First-principles data

| Crystal | Space group | System | Theory | Remark | Surface energy σ [J m-2] | measured |
|---|---|---|---|---|---|---|
| wurtzite BN(11-20) | - | film 12.7 angstroms in thickness | TPSS | doubtful: it includes the strain energy of another functional's geometry | 2.27 | - |
| hcp Pd(10-10) | - | film 9.6 angstroms in thickness | DFT-PBE | - | 1.29 | Pd (fcc, Fm-3m): mean surface energy = 2.1 J/m² |
| CrB-type CaSi | Cmcm | (001) surface, 3.9 Å film | MACE-MPA-0 (machine-learned potential) | - | 0.74 | - |
| orthorhombic CuSrO2(001) | - | film 4.0 angstroms in thickness | DFT-PBE | - | 0.75 | - |
| wurtzite HgTe | P63mc | (11-20) surface, 11.5 Å film | r2SCAN+rVV10 | doubtful: it includes the strain energy of another functional's geometry | 0.22 | - |
| TaAs | I41md | (110) surface, 7.3 Å film | DFT-r2SCAN | - | 2.01 | - |
| theta-Al2O3 | C2/m | (100) surface, 17.4 Å film | WC | doubtful: it includes the strain energy of another functional's geometry | 0.99 | Al2O3 (phase not stated): mean surface energy = 0.905 J/m² (polycrystal) |
| ZrHfCN(11-20) | R3m, No. 160 | film 6.5 angstroms in thickness | DFT-PBEsol | doubtful: it includes the strain energy of another functional's geometry | 3.43 | - |
| rock-salt CaS(001) | - | film 8.5 angstroms in thickness | PET-MAD-S 1.6+D3(BJ) (machine-learned potential) | - | 0.66 | - |
| tetragonal WSi2(001) | I4/mmm, No. 139 | film 11.7 angstroms in thickness | DFT-PBE | doubtful: it includes the strain energy of another functional's geometry | 2.53 | - |
| MgZn3O4 | Amm2 | (010) surface, 7.7 Å film | rigid-ion Morse (force field) | doubtful: the cell's symmetry or starting geometry may have kept it from a lower structure | 2.92 | - |
| Al2NiCo(110) | P4/mmm, No. 123 | film 4.0 angstroms in thickness | DFT-PBE | doubtful: it includes the strain energy of another functional's geometry | 1.88 | - |
| wurtzite ZnSe(10-10) | - | film 13.8 angstroms in thickness | PBE+D3(BJ) | - | 0.56 | ZnSe (F-43m): surface energy = 0.6 J/m² ((110) face, fracture energy, fracture experiments) |
| AlCu | R-3m | (10-10) surface, 5.6 Å film | DFT-PBEsol | - | 1.24 | - |
| HfTi5N6 | C2/m | (100) surface, 13.6 Å film | DFT-PBEsol | - | 2.95 | - |
| beta-Ge3N4(0001) | P6_3/m, No. 176 | film 7.8 angstroms in thickness | SevenNet-0 (machine-learned potential) | - | 1.82 | - |